First-principles data

## HfZrO4 (space group P21), Ca on Hf's site, an ordered alloy
DD-RSH-CAM results
transition level ε(2-/0) measured from the VBM: 1.83 eV
transition level ε(2-/0) measured down from the CBM: 4.90 eV

## beta-silicon nitride, magnesium–hydrogen complex (Mg_{Si}–H_{i}), net spin 1 μB at charge -2 and 0 μB at charge -3
DFT-HSE06 results
remark: one charge is never the lowest (negative U); it has rearranged away from the named sites; the pair isn't bound at some charges
ΔQ in the one-dimensional configuration coordinate diagram (-2/-3): 3.03 amu^½ Å
largest atomic displacement between the -2 and -3 charge states: 0.74 Å

## In_Hf defect near the interface between amorphous HfO2 and the amorphous InGaZn4O7 beneath it, 2.6 Å into the amorphous HfO2 from interface 1, at a site bonded to 7 O, Fermi level at the VBM of amorphous InGaZn4O7, against tetragonal In and hcp Hf
DFT-HSE06 results
remark: one site in one model; includes a wider rearrangement of the stack; a hybrid's energy for a metal is a doubtful reference; not checked against measurements
E_form(q = -1): 9.08 eV

## zinc-blende GaP (space group F-43m), Ge on P's site, charge 0, spin 1/2, about C1 symmetry, nucleus: Ga with 3 P at 2.34 to 2.36 Å and 1 Ge at 2.52 Å, 2.52 Å from the atom with the most spin
PBEsol on HSE06 geometries results
remark: sensitive to the k-mesh; the isotropic part lacks core polarization
⁶⁹Ga isotropic hyperfine coupling: 66.7 MHz
dipolar hyperfine coupling T(⁶⁹Ga) (A∥ = A_iso + 2T): 28.4 MHz

## monoclinic hafnium oxide, tungsten–vacancy complex (WHf–VO), on the O site with 3 Hf neighbours at a mean 2.08 Å, net spin 2 μB at charge -2 and 1 μB at charge -3
DD-r2SCAN results
remark: the spin is unsure
ΔQ in the one-dimensional configuration coordinate diagram (-2/-3): 2.40 amu^½ Å
largest atomic displacement between the -2 and -3 charge states: 0.09 Å

## cubic Y2O3 (space group Ia-3), interstitial Ni
r2SCAN with HSE06 band edges results
remark: a lower state may be missing; a charge may not be stable; the carriers may be the host's own
lowest stable net charge: -2 e

## beta-gallium oxide, nitrogen–tin complex (NO–SnGa), charge +1, spin 1/2, on the Ga site with 6 O at a mean 2.00 Å and the O site with 3 Ga at a mean 1.87 Å, about Cs symmetry, nucleus: O with 3 Ga at 1.82 to 1.95 Å, 2.93 Å from the atom with the most spin, mean of 2 alike
DFT-HSE06 results
Fermi contact hyperfine coupling a_iso of ¹⁷O: -1.19 MHz
anisotropic ¹⁷O hyperfine coupling constant b (A∥ = a + 2b): -2.38 MHz
¹⁷O NQCC: 5.25 MHz
quadrupolar asymmetry parameter ηQ: 0.39
local spin population from Voronoi analysis: 0.011 electrons
site-projected net spin of p character (PAW sphere): 0.010 electrons

## gaseous Sn(NEtMe)3, name: tris(ethylmethylamido)tin
binary-encounter-Bethe (BEB) theory on G0W0 levels//ωB97X-D3(BJ) results
remark: this method missed its lab check
peak total electron-impact ionisation cross-section: 40.2 Å²